DFT-r2SCAN gives tetragonal Ta5HfB4 (No. 83) a N(E_F) with SOC of 0.34 per eV per atom and a spin-orbit-corrected cohesive energy E_coh of 7.50 eV atom⁻¹. r2SCAN+rVV10 gives Rb3HSe (Pm-3m) an energy separation ΔE to the next valence band of 0.00 eV. DFT-r2SCAN gives triclinic Rb2UO2Cl4·2H2O (No. 2) a m_h at 9° to [100] of 2.1 mₑ, a hole effective mass m_h* at 11° from the b* axis of 5.8 mₑ and an effective hole mass along a direction tilted 4° from the normal to the a–b plane of 20 mₑ. DFT-r2SCAN predicts that tetragonal Ga2Ni2Ca (No. 139) has a reflectivity for light of wavelength 450 nm of 50 %, a reflectivity for light of wavelength 550 nm of 53 %, a reflectivity for light of wavelength 633 nm of 60 % and a reflectivity for light of wavelength 650 nm of 61 %. DFT-r2SCAN gives orthorhombic Y3Lu5O12 (No. 24) an electron effective mass m* of 0.50 mₑ. r2SCAN+rVV10 predicts that RbLuAs2S7 (C2) has a volume per atom of 27.1 A^3/atom. DFT-r2SCAN predicts that tetragonal RhYCa2Sr (No. 123) has a volume per atom of 35.1 A^3/atom. r2SCAN+U+rVV10 predicts that orthorhombic MnNaBr2Cl (No. 63) has a separation of the two highest valence bands in the VBM spin channel of 0.00 eV. r2SCAN+rVV10 gives K2Sc2Bi2O (I4/mmm) a minimum scandium–oxygen bond distance d_min of 2.26 Å, a minimum scandium–bismuth bond distance d_min of 3.05 Å and a minimum potassium–oxygen bond distance d_min of 3.28 Å. r2SCAN+rVV10 predicts that orthorhombic GaAgLa2Se5 (No. 36) has an electron effective mass m* of 0.42 mₑ. DFT-r2SCAN gives rhombohedral AgNi8Y3 (No. 160) a shortest Ni–Ni distance of 2.45 Å, a minimum yttrium–nickel bond distance d_min of 2.79 Å and a minimum nickel–silver bond distance d_min of 2.84 Å. DFT-r2SCAN gives orthorhombic MnPd2Si (No. 63) an EFG V_zz (Pd) of 3.89 ×10²¹ V/m², an electric field gradient asymmetry η at the palladium nucleus of 0.44, a magnitude of the Pd quadrupole coupling constant of 62.1 MHz, a highest ν_NQR(Pd) of 18.0 MHz, an EFG V_zz (Mn) of 2.49 ×10²¹ V/m² and an electric field gradient asymmetry η at the manganese nucleus of 0.18. DFT-r2SCAN gives Co3Rh (P63/mmc) a magnetic polarization J of 1.61 T and a spin polarization at the Fermi level of -63 %. r2SCAN+rVV10 predicts that monoclinic AgRbSe3 (No. 15) has an average net Bader charge per Rb atom of 0.82 e, an average net Bader charge per Ag atom of 0.25 e and an average net Bader charge per Se atom of -0.36 e. DFT-r2SCAN predicts that tetragonal GaRu2Sc (No. 123) has a real part of the relative permittivity at 633 nm of -0.86 and an ε_2 at 633 nm of 8.5. DFT-r2SCAN gives beta-PtO2 an EFG V_zz (O) of -17.6 ×10²¹ V/m², an electric field gradient asymmetry η at the oxygen nucleus of 0.12, a magnitude of the O quadrupole coupling constant of 10.9 MHz and a highest ν_NQR(O) of 3.27 MHz. DFT-r2SCAN gives K2NiF4-type ZrSr2O4 an in-plane (ab) hole effective mass of 2.4 mₑ and a c-axis hole effective mass of 1.1 mₑ. DFT-r2SCAN predicts that rhombohedral TaAm3LiO6 (No. 167) has a ΔH_f of -2.91 eV atom⁻¹. DFT-r2SCAN predicts that tetragonal Al2MnNb (No. 123) has an ε_2^inter(0.5 eV) of 52, an ε_2^inter(0.75 eV) of 43, an ε_2^inter(1 eV) of 39, an ε_2^inter(1.25 eV) of 30, an ε_2^inter(1.5 eV) of 24 and an ε_2^inter(2 eV) of 20. r2SCAN+rVV10 predicts that monoclinic InBiSeS2 (No. 11) has an EFG V_zz (Bi) of 9.87 ×10²¹ V/m², an electric field gradient asymmetry η at the bismuth nucleus of 0.49, a magnitude of the Bi quadrupole coupling constant of 101 MHz, a highest ν_NQR(Bi) of 16.4 MHz, an EFG V_zz (In) of -5.54 ×10²¹ V/m² and an electric field gradient asymmetry η at the indium nucleus of 0.99. DFT-r2SCAN predicts that rhombohedral SnAg6 (No. 166) has a mean Ag Bader volume of 17.9 Å3 and a mean Sn Bader volume of 20.4 Å3. DFT-r2SCAN gives orthorhombic RbPO3 (No. 62) a mean Rb Bader volume of 27.4 Å3, a mean P Bader volume of 3.0 Å3 and a mean O Bader volume of 18.3 Å3. DFT-r2SCAN gives cubic Cu3BaP3 (No. 223) a calculated energy band gap of 0.00 eV. DFT-r2SCAN predicts that La3Cu4Si4 (Immm) has a mean La Bader volume of 21.8 Å3, a mean Cu Bader volume of 16.3 Å3 and a mean Si Bader volume of 20.7 Å3.